Simulation summary

Formula  Space group  Case  Theory  Remark  Result
MgLa₂Pd₃As₄  #115  Li(Mg), 1/4 substitution  DFT-HSE06  doubtful: it includes the strain energy of another functional's geometry  ΔE_sub -0.2 eV
NiPt₇Cu  #44  -  EAM (force field)  -  VRH shear modulus G 72.38 GPa; polycrystalline Young's modulus (Hill) 199.2 GPa; highest Γ-point phonon frequency of the simulation cell 197.6 cm-1; ΔH_mix relative to Ni₈Cu (I4/mmm) and Pt₈Cu (I4/mmm) -63.38 meV per atom; isotropic Poisson ratio (VRH) 0.376; polycrystalline P-wave velocity 4.312 km s⁻¹
Ta2Nb4CN5  P-6m2  P substituting for N (site 1 of 3), 1 in 20  DFT-r2SCAN  -  lattice constant a 2.984 angstrom; unit-cell edge length c 17.36 angstrom; mean distance between the dopant and its 6 nearest neighbours 2.355 angstrom; lattice volume change on a per-atom basis 2.047 %
Al3B3P4As2  P3m1  neutral As vacancy (4-fold site), 48-atom cell, from the pure elements  DFT (LDA)  doubtful: it includes the strain energy of another functional's geometry  energy of formation 2.0 eV